Calculated properties

r2SCAN+rVV10//rev-vdW-DF2 run on reaction Ru(CH2CHCHCH2)(PhEt)* → Ru(cyclo[C(CH2CH2)CHCHCHCHCH])(CH2CHCHCH2)* + H* on Ru(10-15) precovered with 5.9 CO per nm², 1.69 nm² cell, PhEt: ethylbenzene (remark: the same calculation in rev-vdW-DF2 missed its lab check on clean surfaces' barriers; any barrier to entering the layer is left out) finished: energy of the transition state relative to the gas-phase reactant = -3.47 eV
rev-vdW-DF2 run on CH3CH(CH3)OH* → CH3CH(CH2)OH* + H* on Rh(111) precovered with 1.3 hfac nm⁻², 1.57 nm² cell, hfac: hexafluoroacetylacetonate (remark: this method missed its lab check on clean surfaces' barriers; any barrier to entering the layer is left out) finished: energy of the transition state relative to the gas-phase reactant = -0.75 eV
RPBE//rev-vdW-DF2 run on surface reaction CH3CH2OH* → CH2CH2OH* + H* on the (111) face of iridium at an initial methylcyclopentadienyl (MeCp) coverage of 1.9 nm⁻², surface cell area 1.61 nm² (remark: any barrier to entering the layer is left out) finished: energy of the transition state relative to the gas-phase reactant = 1.53 eV
RPBE//rev-vdW-DF2 run on elementary step MoCl5* → MoCl4* + Cl* on CO-covered Mo(321) with 7.2 preadsorbed CO per nm², surface cell area 1.11 nm² (remark: the layer rearranges into a higher form than its reference, and a lower one may exist; any barrier to entering the layer is left out) finished: energy of the transition state relative to the gas-phase reactant = -1.74 eV